First-principles data

[SevenNet-l3i5 (machine-learned potential)] SrCaPb2S6 in I-42m, no. 121: volume = 28.0 Å³ per atom
[GGA-PBE] AuI2Cl in Cmcm, no. 63, at 1.5 GPa: volume = 31.5 Å³ per atom